Task: estimate the TASK on r2SCAN geometries result for the 4H polytype of SiC (P6₃mc) with lead substituted for 2.78% of its carbon atoms (1.3×10²¹ dopants per cm³) (neutral dopant in a periodic supercell, hexagonal site with 4 Si neighbors, undoped r2SCAN lattice parameters, 3m site symmetry, without SOC) (remark: not checked against measurements; another form is close in energy, and other methods may prefer it).
Answer: theoretical first moment of the second-lowest in-gap impurity band, measured from the VBM 1.14 eV, theoretical bottom of the second impurity band from the bottom of the gap, referenced to the valence band maximum 0.90 eV, theoretical upper edge of the second-lowest dopant-induced band in the band gap above the valence-band maximum 1.89 eV, fraction of states filled in the second-lowest impurity band in the band gap 100 %, fraction on the lead atom of the second-lowest impurity band in the gap 33 % and Pb-neighbor share of the second-lowest in-gap impurity band 21 %

Q: What does DFT (r2SCAN) give for an interstitial Ir atom in TaSi$_2$ (tantalum disilicide) [P6$_2$22] (remark: not checked against measurements)?
A: The Ir defect formation energy (reference: elemental bulk Ir) is 2.59 eV.

Task: estimate the r2SCAN+rVV10 result for the reaction Zn(C2H5)2(g) → ZnC2H5* + C2H5* (dissociative adsorption; ZnC2H5 goes to the N rest atom and C2H5 to the Al adatom) at an adatom and the nearest rest atom (bare Al and bare N) on clean AlN(000$\bar{1}$)-(2×2) with Al adatoms (1.00 nm² supercell) (remark: not checked against measurements).
Answer: precursor-state adsorption energy before reaction (negative = bound) -2.43 eV and overall reaction energy, from the separated reactants to the product -3.55 eV

Q: What does DFT (r2SCAN) give for an O atom (bonded to 2 In and 1 Ga; to 2 In and 2 Ga without the defect; 2.87 Å from the defect) at an O vacancy holding one H (charge -1; as H on metal; the missing O was bonded to 4 In; nearest metals In at 2.0 Å, In at 2.1 Å, In at 2.3 Å, In at 2.4 Å and In at 3.8 Å) in amorphous In-Ga-O with In:Ga = 1:1 (remark: not checked against measurements; a learned potential made the glass; it may ionize in a larger cell; metals trap two of the electrons, and in HSE06 such forms are almost never as stable as charge +1; without the cell's charged background, about 0.2 eV higher per unit of positive charge; with the core hole its sign may differ)?
A: The O 1s BE shift (initial state only) vs. mean O BE of the defect-free film is -0.37 eV and the O 1s BE shift (initial state only, same atom, defective minus pristine) is -0.30 eV.

Q: What does DFT (PBEsol) give for the band of the Al-O stretch of OH bonded to Al (one mode per cell) at the reacting site after the step O-H* + HfCl4 → O-HfCl3* + HCl on Al$_2$O$_3$ (amorphous, surface OH: 7.2 nm⁻²) (1.1 nm² surface cell) (remark: one small patch, and a learned potential made the glass; other bonds also changed, which the equation doesn't show; the product may have lower forms)?
A: The ⟨d⟩ of the stretching bonds is 1.701 Å.

Q: What does B3LYP-D4/C-PCM give for the reaction of F⁻ with SiF$_2$-NH in ring SiF$_2$NH(SiH$_2$NH) in water, cleaving the Si-N bond (cluster model of silicon nitride) (3 additional explicit H₂O, etchant at 1 mol L⁻¹, associative reaction path) (remark: this method missed its lab check; ωB97M-V's Si-N barriers are far below those from measured etch rates)?
A: The ΔG at 25 °C from the lower to the upper of the two points defining the ωB97M-V barrier is 34.8 kJ mol⁻¹.

Task: estimate the r2SCAN+rVV10 result for a free-standing ($\bar{1}$11) slab of monoclinic (P21/c) Hf$_{0.5}$Zr$_{0.5}$O$_2$ with 6 cation layers (Hf and Zr in alternate planes, with 2 H2O taken up on each face, doped with 1 Si for Hf per 44 Å² cell, dopants in the outermost cation layer at the face with the higher vacuum level before doping) (remark: not checked against measurements; includes a lasting rearrangement of the host).
Answer: solution energy with α-cristobalite consumed and monoclinic HfO$_2$ released 0.743 eV per Si

Q: What does PBE0-D3(BJ)/SMD//B3LYP-D4 give for the aqueous cleavage of the W-O bond of WO2(OH)-OWO2OH (a cluster model of WO3) by OH⁻ (2 further explicit waters, etchant at 1 mol/L, hydrolysis) (remark: this method missed its lab check; rough, as its top isn't a saddle; the metal has fewer neighbors than in many solids, so may react far more easily than its film; the metal may hold too few waters; ωB97M-V's barriers on metals are below measured ones; forms with a further bridge, which can be much lower, were left out)?
A: The ΔG‡ at 25 °C (maximum rise in G from the reactants or any prior minimum) is 28.8 kJ mol⁻¹ and the common logarithm of the transition-state theory (TST) rate per bond per second in 1 molar etchant at 25 °C is 7.8.

Q: What does PBEsol on r2SCAN geometries give for Ta solute in TiSi (titanium monosilicide) [Pnma] (rich limits from the elemental reference phases or the onset of spontaneous vacancy formation, neglecting secondary compound phases) (remark: the same calculation in r2SCAN missed its lab check)?
A: The Q (V_Ti mechanism, equilibrium, Ti-rich, from the most stable site) is 7.34 eV and the Q (V_Ti mechanism, equilibrium, Si-rich, from the most stable site) is 5.63 eV.

Q: What does DFT (r2SCAN) give for a Zn atom (bonded to 4 O; 3.31 Å from the defect) at an O vacancy holding one H (charge -1; as H on metal; the missing O was bonded to 1 In and 3 Zn; nearest metals Zn at 1.9 Å, Zn at 2.0 Å, Zn at 2.1 Å, In at 2.6 Å and Zn at 3.1 Å) in amorphous In-Zn-O with In:Zn = 1:5 (remark: such values missed their lab check; a learned potential made the glass; metals trap two of the electrons, and in HSE06 such forms are almost never as stable as charge +1)?
A: The ⁶⁷Zn NMR quadrupolar coupling parameter C_Q is 8.8 MHz and the η$_Q$ is 0.73.

Q: What does hybrid DFT (HSE06) give for a Ge atom (bonded to 1 O at 1.77 Å and 2 Ge at 2.49 Å; 0.0 Å from the defect's centre; 0.8 Å into the Ge from the interface) at a Ge dangling bond (backed by two Ge and one O) (charge 0; spin moment 1 μB; 0.8 Å into the Ge from the interface) in a stack of GeO$_2$ layer on the (001) surface of germanium (remark: one small model of the interface)?
A: The ground-state intrinsic atomic orbital charge q$_{IAO}$ of Ge is 0.56 e.

Q: What does ωB97M-V//ωB97X-D3(BJ) give for the homogeneous gas reaction in which MoO$_2$I$_2$ and Al(C$_2$H$_5$)$_3$ swap ligands to yield MoO$_2$(C$_2$H$_5$)I and Al(C$_2$H$_5$)$_2$I?
A: The Eckart tunneling correction factor for the highest transition state at 100 °C is 1, the Eckart tunneling correction factor for the highest transition state at 200 °C is 1, the Eckart tunneling correction factor for the highest transition state at 300 °C is 1 and the Eckart tunneling correction factor for the highest transition state at 400 °C is 1.